Simulation summary

Formula, Symmetry, Case, Functional, Remark, Result
AgB2Cu4Pd11, #6, far pair, rev-vdW-DF2, "doubtful: the cells may differ in a second way, such as a distortion that only some of them made, so their differences needn't come from the stated change", density of states N(E) averaged over approximately E_F ± 0.4 eV 0.497 states/eV per atom
Cd2MgTe4Zn, #1, "Ag(Mg), 1 in 4", r²SCAN, -, computed widest band gap in the vicinity of the Fermi level 1.537 eV; computed HOMO-LUMO energy gap ΔE_HL 0.000 eV
F4Tl2Zn, #139, "(001)-oriented surface, 20.7 Å film", PET-MAD-S 1.6 (machine-learned potential), -, surface energy γ 0.14 J m-2
Ca8Cu3Ni, #6, -, BEEF-vdW, -, density of states N(E) averaged over approximately E_F ± 0.4 eV 0.779 states/eV per atom
AgAu6Bi5In4, #69, -, GGA-PBEsol, -, heat of formation 0.04 eV/atom
LiPF6, Fm-3m, -, GGA-PBEsol, -, computed min. direct gap 7.667 eV
Ti5Ru4Al, P4/mmm, "(110) surface, 8.7 Å film", r²SCAN, -, surface energy γ 2.44 J m-2
C8GdY3, #71, -, GGA-PBEsol, -, net spin moment 0.57 Bohr magnetons per atom
Ba3Hf2P6Zr, #12, -, r²SCAN, -, density of states N(E) averaged over approximately E_F ± 0.4 eV 0.154 states/eV per atom; Voigt–Reuss–Hill shear modulus 48.18 GPa; E_VRH 119.4 GPa; enthalpy of mixing ΔH_mix from the R-3m end members BaZrP2 and BaHfP2 0.429 meV atom⁻¹; Poisson's ratio from the Hill-averaged bulk and shear moduli 0.239; longitudinal sound velocity v_l (polycrystalline) 4.898 km s⁻¹
Al4CoNi2Pt, #99, "Ir(Co), 1 in 4", AM05, doubtful: it includes the strain energy of another functional's geometry, substitution energy -0.63 eV
AlAu, #129, "(101)-oriented surface, 8.8 Å film", GGA-PBEsol, -, density of states N(E) averaged over approximately E_F ± 0.2 eV 0.383 states/eV per atom
AgAuBaMg, #160, "V(Ba)^{0}, 32-atom cell, from the pure elements", HSE06, doubtful: it includes the strain energy of another functional's geometry, defect formation enthalpy ΔH_f 2.44 eV